Calculated properties

| Formula | Symmetry | System | Method | Remark | Result |
|---|---|---|---|---|---|
| FeSb<sub>2</sub>O<sub>6</sub> | P4<sub>2</sub>/mnm, tetragonal | - | HISS | - | net spin moment 0.4 μB per atom |
| Mo<sub>2</sub>SSe<sub>2</sub>Te | P3m1, trigonal | V<sub>S</sub><sup>×</sup>, 24 atoms per supercell | r2SCAN+rVV10 | - | computed ε(lowest unoccupied) − ε(highest occupied) 0.029 eV |
| CrSi<sub>2</sub> | Fddd, orthorhombic | V<sub>Cr</sub><sup>×</sup>, in the silicon-rich limit, using a cell of 36 atoms | DFT-LDA | doubtful: it includes the strain energy of another functional's geometry | E<sub>form</sub> 1.8 eV |
| MgHfNiZn | F-43m, cubic | - | PET-OMat-S (machine-learned potential) | - | lowest zone-centre optic mode frequency (negative when imaginary) 115.7 cm⁻¹ |
| InGa2NAs2 | P1 | - | DFT (PBEsol) | - | unit-cell parameter a 3.784 Å; unit-cell parameter b 5.375 Å; unit cell dimension c 6.653 Å; D<sub>calc</sub> 5.859 g/cm^3; mean NN distance 2.176 Å; nearest-neighbor distance averaged over Ga atoms 2.032 Å |
| Hf<sub>3</sub>ZrTiSe<sub>10</sub> | Cm, monoclinic | isolated sheet, 1-layer | r2SCAN meta-GGA | - | E<sub>vac</sub> − E<sub>VBM</sub> 5.7 eV |
| Fe<sub>2</sub>CoPtNi<sub>2</sub> | P4mm, tetragonal | (110) face, slab thickness = 3.6 Å | HISS | - | computed band gap E<sub>g</sub> 0.0 eV |
| W<sub>3</sub>Mo<sub>2</sub>S<sub>7</sub>Se<sub>3</sub> | Cm, monoclinic | P<sub>S</sub> (site 5 of 7), sublattice concentration 1/14 | PET-OMat-S+D3(BJ) (machine-learned potential) | - | substitutional energy 1.5 eV |
| SrW4O12 | Im-3m | neutral H interstitial, 34-atom cell | HSE12s | doubtful: the cell's symmetry or starting geometry may have kept it from a lower structure | DOS within ~0.4 eV of E<sub>F</sub> 0.195 states/eV per atom |
| Pt<sub>5</sub>Se<sub>9</sub>Te | Cm, monoclinic | isolated sheet, N = 2 layers | HSE06+D3(BJ) | - | computed smallest direct gap 0.897 eV |
| Ra<sub>2</sub>Sr<sub>4</sub>NiPdO<sub>10</sub> | C2/m, monoclinic | - | PET-MAD-S 1.6 (machine-learned potential) | - | compression modulus 94 GPa |
| Ga<sub>2</sub>Al<sub>3</sub>As<sub>4</sub>Sb | Imm2, orthorhombic | (010) face, slab thickness = 6.1 Å | r2SCAN meta-GGA | - | surface energy 0.8 J m⁻² |